tetragonal BiPdHf (I4mm), (110) surface plane, 14.3 Å thick film by PET-OMat-S (machine-learned potential) → surface energy γ 0.91 J m-2
B19 AuTi (Pmma), (110) surface plane, 3.6 Å thick film by EAM (force field) → surface energy γ 1.34 J m-2
Ag (Fm-3m), (001) surface, 10.1 Å film by PET-OMAD-S (machine-learned potential) → surface energy γ 1.16 J m-2 [observed: Ag (Fm-3m): mean surface energy 1.14 J/m² (crystal-vapor)]
HfZr2Ni3Al3 (Amm2), (010) surface, 11.9 Å film by PET-OMat-S (machine-learned potential) → surface energy γ 1.96 J m-2